First-principles data

Calculations on Pt₂TaZn (space group Pmm2) with HSE06 hybrid DFT (remark: doubtful: it includes the strain energy of another functional's geometry) yield a formation energy from the elements of -0.66 eV per atom.